Calculated properties

Calculations on Ba substituting for Nb (Ba_Nb) in niobium(II) sulfide (No. 156) (1 in every 18 substituted) with MACE-MPA-0 (machine-learned potential) yield a substitutional energy of 2.45 eV.

Calculations on Sb substituting for Ta in M'-YTaO4 (P2/c) (1 in 4) with SevenNet-l3i5 (machine-learned potential) yield a substitutional energy of 5.32 eV.

With r2SCAN+rVV10, we obtain for Sn substituting for Mg (Sn_Mg) (site 2 of 3) in Mg5Sb (No. 65) (1 in every 30 substituted) (remark: doubtful: it includes the strain energy of another functional's geometry) a substitutional energy of -0.15 eV.

With r2SCAN+SOC, we obtain for I substituting for Te (I_Te) in MoCu3Te4 (No. 215) (1 in every 16 substituted) (remark: doubtful: it includes the strain energy of another functional's geometry) a substitutional energy of 0.75 eV.

Calculations on a substitutional Pb impurity (Pb_Al) in hexagonal close-packed aluminium (1 in every 48 substituted) with DFT-r2SCAN (remark: doubtful) yield a substitutional energy of 1.85 eV.

With PET-OMat-S (machine-learned potential), we obtain for Pb substituting for Te (Pb_Te) (site 3 of 3) in alpha-arsenic(III) telluride (No. 12) (1 in every 18 substituted) (remark: doubtful: it includes the strain energy of another functional's geometry) a substitutional energy of 0.78 eV.

Calculations on Au substituting for Si (Au_Si) in FeSi-type ruthenium monosilicide (1 in every 16 substituted) with DFT-PBEsol yield a substitutional energy of 3.58 eV.

Calculations on Hg substituting for In (site 1 of 2) in In3GaAl2Sb6 (P2) (1 in 6) with DFT-PBEsol yield a substitutional energy of 0.64 eV.

Calculations on Se substituting for Te (site 1 of 2) in Zn4STe3 (Amm2) (1 in 12) with DFT (LDA) (remark: doubtful: it includes the strain energy of another functional's geometry) yield a substitutional energy of -0.67 eV.

Calculations on Hf substituting for Nb (Hf_Nb) (site 3 of 3) in 4H-niobium(IV) selenide (1 in every 12 substituted) with DFT-r2SCAN (remark: doubtful: it includes the strain energy of another functional's geometry) yield a substitutional energy of -0.69 eV.

With OFR2, we obtain for Bi substituting for Sn (Bi_Sn) in Ni3Sn (No. 139) (1 in every 8 substituted) (remark: doubtful: it includes the strain energy of another functional's geometry) a substitutional energy of 1.35 eV.

Calculations on Ag substituting for Zn (Ag_Zn) in Ti2TaZn6 (No. 191) (1 in every 18 substituted) with DFT-PBEsol yield a substitutional energy of 0.68 eV.

Calculations on Hf substituting for Nb (14-fold site) in Nb3GaC (Cmcm) (1 in 18) with PET-OMat-S (machine-learned potential) yield a substitutional energy of -0.36 eV.

With DFT-PBEsol, we obtain for Hf substituting for Y (Hf_Y) (next to 3 Si and 3 Te) in Y8Si3PTe4 (No. 166) (1 in every 16 substituted) a substitutional energy of 1.05 eV.

Calculations on Ti substituting for V (site 2 of 2) in V3Mo8 (C2/m) (1 in 9) with DFT-HSE06 (remark: doubtful: it includes the strain energy of another functional's geometry) yield a substitutional energy of 0.04 eV.

With MACE-MPA-0 (machine-learned potential), we obtain for Se substituting for S (Se_S) (4-fold site) in BaCe2ZnS5 (No. 140) (1 in every 20 substituted) a substitutional energy of 0.26 eV.

Calculations on Si substituting for N (site 2 of 2) in Y5ScN6 (C2/m) (1 in 24) with DFT-PBEsol yield a substitutional energy of 5.82 eV.

Calculations on Pt substituting for Ni (Pt_Ni) in Ni2AgSn4 (No. 166) (1 in every 8 substituted) with PET-OMat-S (machine-learned potential) yield a substitutional energy of -0.67 eV.

With MS0, we obtain for Y substituting for Hf (Y_Hf) (site 4 of 4) in Hf7C3 (No. 166) (1 in every 28 substituted) (remark: doubtful: it includes the strain energy of another functional's geometry) a substitutional energy of 1.04 eV.

Calculations on Cu substituting for Pd (Cu_Pd) in A15 Ti3Pd (1 in every 8 substituted) with PET-OMAD-S (machine-learned potential) yield a substitutional energy of 1.34 eV.

Calculations on Pb substituting for Ga (Pb_Ga) (next to 2 As and 2 Se) in AgGa3As2Se2 (No. 115) (1 in every 12 substituted) with DFT-r2SCAN yield a substitutional energy of 1.50 eV.

Calculations on Y substituting for Ca (Y_Ca) in perovskite rubidium calcium hydride (1 in every 8 substituted) with PET-OMat-S (machine-learned potential) yield a substitutional energy of 0.27 eV.

With AM05, we obtain for Sn substituting for Al (Sn_Al) in NiZnAl4 (No. 70) (1 in every 16 substituted) (remark: doubtful: it includes the strain energy of another functional's geometry) a substitutional energy of 0.28 eV.

With PET-MAD-S 1.6 (machine-learned potential), we obtain for Se substituting for S (Se_S) in 3R beta-CuCNS (No. 160) (1 in every 8 substituted) a substitutional energy of 0.57 eV.

With DFT-HSE06, we obtain for Br substituting for S (Br_S) (site 1 of 2) in ordered ScSe0.25S0.75 (No. 65) (1 in every 12 substituted) a substitutional energy of 3.17 eV.

With MACE-MPA-0 (machine-learned potential), we obtain for Ag substituting for Sn in Ba2CaSnSe4 (P2/m) (1 in 4) a substitutional energy of 0.77 eV.

With r2SCAN+D3(BJ), we obtain for Sb substituting for Se (next to 3 Hf) in Hf3TiSe6Te2 (P2/m) (1 in 24) a substitutional energy of 2.62 eV.

With SevenNet-0 (machine-learned potential), we obtain for As substituting for Ir (As_Ir) in A15 V3Ir (1 in every 8 substituted) a substitutional energy of 0.54 eV.

Calculations on In substituting for Ag (In_Ag) in Au4Ag (No. 139) (1 in every 5 substituted) with vdW-DF-cx (remark: doubtful: it includes the strain energy of another functional's geometry) yield a substitutional energy of -0.40 eV.

Calculations on O substituting for B (O_B) in YFeCo3B (No. 191) (1 in every 6 substituted) with DFT-HSE06 (remark: doubtful: it includes the strain energy of another functional's geometry) yield a substitutional energy of -0.60 eV.

Calculations on As substituting for Se in TaW3S6Se2 (Pmm2) (1 in 4) with r2SCAN+D3(BJ) yield a substitutional energy of 1.71 eV.

With DFT-PBEsol, we obtain for N substituting for S (N_S) (next to 3 Cu and 1 Ge) in copper germanium sulphide (No. 44) (1 in every 15 substituted) a substitutional energy of 1.73 eV.